## interstitial hydrogen near the 4H-SiC(1-100)/SiO2 interface, depth of 1.8 Å in amorphous SiO2 from interface 1, 1 O neighbor(s) in charge state +1, 1 O neighbor(s) in charge state -1
HSE06 results
remark: one site in one model; the H stays a proton, with its electrons on the stack's own atoms; this method missed its lab check
Fermi contact term of the C-13 hyperfine interaction on the highest-spin-density atom, charge state 0: 103.6 MHz